Within GGA-PBEsol, the (100) surface of GaAl2As3 [Pmn21] (4.0 Å film) is found to have an E_vac − E_CBM of 3.8 eV. Within GGA-PBEsol, the (11-20) facet of Ca4N2ClI [No. 166] (9.2 Å thick film) is found to have an E_vac − E_CBM of 2.1 eV. A nanosheet of In2Ga4Te3Se3 [No. 8] (2-layer stack) was studied in rev-vdW-DF2 (remark: doubtful), where its E_vac − E_CBM equals 4.5 eV. The (100) facet of double perovskite Cs2AgAuCl6 [No. 139] (3.6 Å thick film) was studied in HISS+SOC, where its E_vac − E_CBM equals 4.4 eV. A V_F^0 center (site 1 of 3) in a sheet of MgSb2F8 (33 atoms/cell) was studied in r²SCAN (remark: doubtful), where its E_vac − E_CBM equals 2.7 eV. A sheet of Sn2NiF6 [P-3] (2 layers) was studied in TASK, where its E_vac − E_CBM equals 3.9 eV. Within r²SCAN, the (100) facet of Pb2OF2 [No. 137] (12.3 Å thick film) is found to have an E_vac − E_CBM of 2.9 eV. Within WC, the (100) surface of MgAg2GeTe4 [I-42m] (9.5 Å film) is found to have an E_vac − E_CBM of 4.6 eV. A sheet of Hf3S4SeTe [Cm] (1 layer) was studied in HSE06+D3, where its E_vac − E_CBM equals 4.7 eV. A nanosheet of Sn2GeS2Se4 [No. 12] (2-layer stack) was studied in r²SCAN+D3(BJ)-ATM, where its E_vac − E_CBM equals 5.5 eV. Within rVV10, a nanosheet of SbS2 [No. 12] (2-layer stack) is found to have an E_vac − E_CBM of 3.8 eV. The (010) facet of ZrSnO4 [No. 15] (10.6 Å thick film) was studied in HISS, where its E_vac − E_CBM equals 3.7 eV. The (010) facet of double perovskite Sr2InNbO6 [No. 14] (11.5 Å thick film) was studied in HISS, where its E_vac − E_CBM equals 2.4 eV. The (100) surface of Si2GeSn [Ama2] (8.0 Å film, hydrogen-capped) was studied in HSE, where its E_vac − E_CBM equals 3.3 eV. Within LDA, S substituting for Br in a sheet of CdMn2Br6 (1 in 24) is found to have an E_vac − E_CBM of 6.1 eV. The (001) surface of NiWO4 [P21/c] (10.0 Å film) was studied in r²SCAN, where its E_vac − E_CBM equals 5.1 eV. The (100) facet of ZrTiO4 [No. 113] (7.1 Å thick film) was studied in GGA-PBEsol, where its E_vac − E_CBM equals 4.8 eV. A V_S^0 center (site 2 of 4) in a sheet of Hf3PtS8 (36 atoms/cell) was studied in r²SCAN, where its E_vac − E_CBM equals 5.0 eV. A nanosheet of PbAt2 [No. 166] (3-layer stack) was studied in r²SCAN+rVV10+SOC, where its E_vac − E_CBM equals 4.3 eV. Within optB88-vdW, the (010) facet of Ag2CdSiS3Te [No. 8] (3.9 Å thick film) is found to have an E_vac − E_CBM of 3.7 eV. Within BLYP+D3(BJ), the (111) facet of Cs2PoI6 [No. 225] (6.8 Å thick film) is found to have an E_vac − E_CBM of 3.8 eV. The (100) surface of Ag2InBS4 [I-4] (13.9 Å film) was studied in r²SCAN, where its E_vac − E_CBM equals 3.7 eV. Within GGA-PBEsol, the (010) surface of InAl4As3Sb2 [Cm] (6.3 Å film) is found to have an E_vac − E_CBM of 5.0 eV. Within vdW-DF-cx, the (110) facet of FrInO2 [No. 122] (20.2 Å thick film) (remark: doubtful: the cell may not be fully relaxed) is found to have an E_vac − E_CBM of 3.1 eV.